{"compound": "reaction Cu(iPr-amd)* → Cu(CH3CH(CH2)NC(CH3)NCH(CH3)CH3)* + H* on Al-terminated θ-CuAl2(001) precovered with 21.9 Cu per nm²", "system": "1.83 nm² cell, iPr-amd: N,N'-diisopropylacetamidinate", "method": "harmonic transition-state theory on r2SCAN+rVV10//rev-vdW-DF2", "remark": "the same calculation in rev-vdW-DF2 missed its lab check on clean surfaces' barriers; the surface itself rearranges; the layer rearranges into a lower form than its reference; counts from the reactant's rearranged layer; the top may be too high, as its layer is in a higher form than the reactant's; the layer is metastable; may be too fast, as any rise to the separated fragments isn't counted", "log10 of the forward rate constant in s⁻¹ (200 °C)": 2.3, "log10 of the forward rate constant in s⁻¹ (300 °C)": 4.1, "log10 of the forward rate constant in s⁻¹ (400 °C)": 5.3}
{"compound": "reaction of adsorbed Al(N(CH3)2)3 with adsorbed Ti(CH3)Cl3 to form adsorbed Al(N(CH3)2)3Cl and Ti(CH3)Cl2 on the Al-terminated (110) surface of γ-TiAl", "method": "harmonic transition-state theory on r2SCAN+rVV10//rev-vdW-DF2", "remark": "the same calculation in rev-vdW-DF2 missed its lab check on barriers; the slab's lower magnetic state isn't used", "log10 of the forward rate constant in s⁻¹ (200 °C, per site at unit coverages)": -0.5, "log10 of the forward rate constant in s⁻¹ (300 °C, per site at unit coverages)": 1.9, "log10 of the forward rate constant in s⁻¹ (400 °C, per site at unit coverages)": 3.6}
{"compound": "bond-breaking step that turns adsorbed NCHCHN into adsorbed CHCHN plus nitrogen adatom on Al/Ni-terminated NiAl(110)", "method": "harmonic transition-state theory on r2SCAN+rVV10//rev-vdW-DF2", "remark": "the same calculation in rev-vdW-DF2 missed its lab check on barriers", "log10 of the forward rate constant in s⁻¹ (200 °C)": -5.7, "log10 of the forward rate constant in s⁻¹ (300 °C)": -2.4, "log10 of the forward rate constant in s⁻¹ (400 °C)": -0.2, "log10 of the backward rate constant in s⁻¹ (300 °C, per site at unit coverages)": -0.3}
{"compound": "splitting of Co(CH2CCH2)(CO)2* into co-products Co(CO)2* and CH2CCH2* on the (0001) face of cobalt", "method": "harmonic transition-state theory on rev-vdW-DF2", "remark": "this method missed its lab check on barriers", "log10 of the forward rate constant in s⁻¹ (200 °C)": 9.1, "log10 of the forward rate constant in s⁻¹ (300 °C)": 9.8, "log10 of the forward rate constant in s⁻¹ (400 °C)": 10.3}
{"compound": "surface reaction CH3CH(CH3)CHC(CH3)CH3_ads → CH3C(CH3)CHC(CH3)CH3_ads + H_ads on single-crystal Ru(10-11)", "method": "harmonic transition-state theory on optB88-vdW//rev-vdW-DF2", "remark": "the same calculation in rev-vdW-DF2 missed its lab check on barriers", "log10 of the forward rate constant in s⁻¹ (200 °C)": 11.0, "log10 of the forward rate constant in s⁻¹ (300 °C)": 11.3, "log10 of the forward rate constant in s⁻¹ (400 °C)": 11.5, "log10 of the backward rate constant in s⁻¹ (300 °C, per site at unit coverages)": 7.5, "log10 of the reaction probability per collision from the gas (300 °C)": 0.0}
{"compound": "H atom transfer from adsorbed CH3C(CH)O to the Si-terminated NiSi2(111) surface, leaving CH2C(CH)O*", "method": "harmonic transition-state theory on rev-vdW-DF2", "remark": "this method missed its lab check on barriers", "log10 of the forward rate constant in s⁻¹ (200 °C)": 2.2, "log10 of the forward rate constant in s⁻¹ (300 °C)": 3.9, "log10 of the forward rate constant in s⁻¹ (400 °C)": 5.1, "log10 of the backward rate constant in s⁻¹ (300 °C, per site at unit coverages)": 9.1}
{"compound": "step in which adsorbed WO2Cl2 and adsorbed B react to give adsorbed WO2Cl and adsorbed BCl on W(110)", "method": "harmonic transition-state theory on RPBE//rev-vdW-DF2", "remark": "a pose with a barely broken bond is lower", "log10 of the forward rate constant in s⁻¹ (200 °C, per site at unit coverages)": 10.4, "log10 of the forward rate constant in s⁻¹ (300 °C, per site at unit coverages)": 10.8, "log10 of the forward rate constant in s⁻¹ (400 °C, per site at unit coverages)": 11.1}
{"compound": "surface step COH* ⟶ OH* + C* on the silicon-terminated (112) facet of tetragonal MoSi2", "method": "harmonic transition-state theory on RPBE//rev-vdW-DF2", "log10 of the forward rate constant in s⁻¹ (200 °C)": 0.3, "log10 of the forward rate constant in s⁻¹ (300 °C)": 2.4, "log10 of the forward rate constant in s⁻¹ (400 °C)": 4.0}